First-principles data

Within HSE, an orthorhombic CdZn2Te3(0 1 0) slab [No. 44] (19.7 Å film) is found to have an ionization energy of 5.71 eV.
Within HSE, the (0 0 1) face of cubic calcium nitride fluoride (Ca2NF) [No. 227] (7.4 Å film) is found to have an ionization energy of 3.38 eV.
The (11-20) surface of BaHfP2 [R-3m] (3.9 Å film) was studied in HSE, where its ionization energy equals 4.20 eV.
The (10-11) surface of ilmenite-type MgGeO3 [R-3] (8.2 Å film) was studied in r²SCAN, where its ionization energy equals 6.14 eV.
a rhombohedral ordered K2.5Li0.5Sb(11-20) slab [No. 166] (11.9 Å film) was studied in HSE, where its ionization energy equals 3.00 eV.
An atomically thin sheet of ordered NiSe0.5S1.5 was studied in GAM, where its ionization energy equals 5.35 eV.
an orthorhombic InAl2NP2(1 0 0) slab [No. 44] (5.6 Å film) was studied in DFT-LDA, where its ionization energy equals 5.61 eV.
Within HSE06@PBE, a 2H-aluminum phosphide(11-20) slab (7.7 Å film) is found to have an ionization energy of 6.31 eV.
a rhombohedral In5NAs3Sb(11-20) slab [No. 160] (4.2 Å film) was studied in r²SCAN, where its ionization energy equals 5.43 eV.
Within HISS+SOC, a rhombohedral Ca2AsI(11-20) slab [No. 166] (8.7 Å film) is found to have an ionization energy of 4.37 eV.
an orthorhombic Rb3TaSe2Po2(1 1 0) slab [No. 42] (21.2 Å film) was studied in DFT-LDA (remark: doubtful: the cell isn't fully relaxed), where its ionization energy equals 4.88 eV.
Within r2SCAN+SOC, the (100) surface of TiGeO4 [I-4m2] (3.7 Å film) is found to have an ionization energy of 8.46 eV.
Within r²SCAN, an orthorhombic Zn2NI(1 0 0) slab [No. 62] (9.5 Å film) is found to have an ionization energy of 5.93 eV.
The (010) surface of AgGaTe2 [P21/c] (4.1 Å film) was studied in DFT-LDA, where its ionization energy equals 5.56 eV.
The (10-10) face of hexagonal cesium magnesium iodide (CsMgI3) [No. 194] (21.1 Å film) was studied in HSE, where its ionization energy equals 5.93 eV.
Within HSE, the (0 1 0) face of monoclinic potassium dititanate (K2Ti2O5) [No. 12] (7.5 Å film) is found to have an ionization energy of 6.42 eV.
The (010) surface of SrS3 [Aea2] (4.0 Å film) was studied in GGA-PBEsol, where its ionization energy equals 4.77 eV.
a monoclinic BaAs2P(0 0 1) slab [No. 12] (13.5 Å film) was studied in HSEsol, where its ionization energy equals 4.14 eV.
Within GGA-PBEsol, a rhombohedral ordered Cd0.75Zn0.25S0.25Te0.75(11-20) slab [No. 160] (11.0 Å film) is found to have an ionization energy of 5.33 eV.
Within HSE, a tetragonal VGeO4(1 1 0) slab [No. 109] (4.4 Å film) is found to have an ionization energy of 7.30 eV.
a monoclinic AcCN2F(0 1 0) slab [No. 11] (8.2 Å film) was studied in r2SCAN+SOC, where its ionization energy equals 4.86 eV.
Within SCAN+rVV10, a monoclinic SrGaTaO5(0 1 0) slab [No. 15] (9.2 Å film) is found to have an ionization energy of 5.88 eV.
Within HSE12s, a trigonal ordered Cd0.5Hg0.5S(11-20) slab [No. 156] (8.3 Å film) is found to have an ionization energy of 6.48 eV.
a trigonal UBi2O6(11-20) slab [No. 164] (5.8 Å film) was studied in r²SCAN, where its ionization energy equals 6.07 eV.